Computed values

Crystal	Symmetry	System	Theory	Wavenumber of the lowest-lying optical phonon at the Brillouin zone centre (negative if imaginary) [cm⁻¹]
Cu1 I1 O6 Sr1	P312, no. 149	+1.5% axial strain along [1-100] at fixed cross-section	DFT-HSE06	117.3
Ni5Pb	R32	-	SevenNet-0 (machine-learned potential)	40.48